DFT results

Calculations on the WCoP (111) surface (space group #62) (spin-restricted) with r2SCAN yield a surface energy σ of 2.16 J/m^2.